## Fe1 Pd8 (space group I4/mmm, No. 139), (110) face, t_film = 11.6 Å
SevenNet-l3i5 (machine-learned potential) results
γ_surf: 1.29 J/m^2